Computed values

Task: estimate the transition-state theory on rev-vdW-DF2//r²SCAN+rVV10 result for the reaction Ge-O-H* + Sn(NMe2)4 → Ge-O-Sn(NMe2)3* + HNMe2 (next cycle's ligand exchange; following O-H* + GeCl4 → O-GeCl3* + HCl and then O-GeCl3* + H2O → O-GeCl2(OH)* + HCl and then O-GeCl2(OH)* + H2O → O-GeCl(OH)2* + HCl and then O-GeCl(OH)2* + H2O → O-Ge(OH)3* + HCl; the grafted Ge is bonded to one O of the surface) on α-cristobalite SiO2(101) with 4.9 single silanols per nm² (1.63 nm² cell) (remark: r2SCAN+rVV10 missed its lab check on barriers; a lower path may exist).
Answer: base-10 logarithm of the forward reaction rate constant (s⁻¹) from the adsorbed complex at 100 °C 7.9, base-10 logarithm of the forward reaction rate constant (s⁻¹) from the adsorbed complex at 200 °C 8.9, base-10 logarithm of the forward reaction rate constant (s⁻¹) from the adsorbed complex at 300 °C 9.5 and base-10 logarithm of the forward reaction rate constant (s⁻¹) from the adsorbed complex at 400 °C 10.0

Task: estimate the transition-state theory on r²SCAN+rVV10 result for the etch step (*N)2SiF2 + HF(g) + HF(g) → (*N)SiF3 + *NH + HF(g) (HF breaking the Si-N back bond, with a second HF as the proton's relay; once the site has reacted with 1 HF) on (10-10) face of beta-Si₃N₄ carrying 4.5 NH₂ and 4.5 NH groups per square nanometer (1.32 nm² cell) (remark: this method missed its lab check on barriers; a higher saddle may lie on the way; a proton is already shared or passed in the adsorbed state).
Answer: log10 k (k in s⁻¹, reaction from the adsorbed state, 25 °C) -22.0, log10 k (k in s⁻¹, reaction from the adsorbed state, 250 °C) -7.1 and log10 k (k in s⁻¹, reaction from the adsorbed state, 600 °C) 0.8